With harmonic phonons (r2SCAN+U, with PBEsol+U's Born charges), we obtain for rhombohedral Ni₄MgO₈ [R3̄m] (element: O) an RMS displacement of O along one axis at 0 K (r2SCAN+U) of 0.0495 Å and an RMS displacement of O along one axis at 298 K (r2SCAN+U) of 0.069 Å.